polar orthorhombic (Pca21) ZrO2 with Ge on 6.25% of the cation sites, (111) film at +2% biaxial strain, one quasi-random Zr30Ge2O64 cell, single domain, axis 1 the long one and 3 along the polarization as counted from fluorite by r2SCAN (remark: not checked against measurements; the polar phase is strongly distorted) -> second-order elastic constant C44 69 GPa, second-order elastic constant C55 2 GPa, second-order elastic constant C66 64 GPa